{"formula": "4H-carborundum", "case": "Si–N complex (Si_{C}–N_{C}), 4H phase, -1 charge state, occupying two C sites, one coordinated by 4 Si at 1.89 Å and the other by 4 Si at 1.88–1.90 Å", "xc": "r²SCAN", "remark": "such values missed their lab check; the frozen core may make Si's shifts 10 to 20% too large", "defect-induced change in the 2p binding energy of one silicon atom 1.5 Å from the center of the defect (initial-state model, relative to the perfect crystal) [eV]": -3.09, "defect-induced change in the 2p binding energy of one silicon atom 1.6 Å from the center of the defect (initial-state model, relative to the perfect crystal) [eV]": -1.10, "initial-state Si 2p core-level shift (CLS) in binding energy vs. pristine bulk, mean over 2 atoms 2.3 Å from the defect centre [eV]": 0.01, "initial-state Si 2p core-level shift (CLS) in binding energy vs. pristine bulk, mean over 2 atoms 2.7 Å from the defect centre [eV]": -0.86, "defect-induced change in the 2p binding energy of one silicon atom 3.0 Å from the center of the defect (initial-state model, relative to the perfect crystal) [eV]": -0.10, "defect-induced change in the 2p binding energy of one silicon atom 3.7 Å from the center of the defect (initial-state model, relative to the perfect crystal) [eV]": -0.82}